Calculated properties

Calculations on [Pd(C3H4N2)(OH)(H2O)2]+ (solvent: water) (square planar, singlet, ligand bound by 1 ring N, protonated at ring N; ligand, in any protonation state: pyrazole) with B3LYP-D4/C-PCM with 12 explicit outer waters yield an average Pd–N bond distance to the ligand ring of 2.000 Å, an average palladium–hydroxide bond distance of 1.995 Å, an average Pd–OH₂ bond length of 2.067 Å, a number of H-bonds donated to outer-shell waters of 5 and a nHB accepted from outer-shell waters of 2. With B3LYP-D4/C-PCM with 12 explicit outer waters, we obtain for [Pd(C6H4N3)(H2O)3]+ (solvent: water) (square planar, singlet, ligand bound by 1 ring N; ligand, in any protonation state: benzotriazole) an average Pd–N bond distance to the ligand ring of 1.970 Å, an average Pd–OH₂ bond length of 2.053 Å, a number of H-bonds donated to outer-shell waters of 4 and a nHB accepted from outer-shell waters of 3.